Ce₂Ac₃UN₆ (C2/m) by r²SCAN => DOS at the Fermi level 0.30 per eV per atom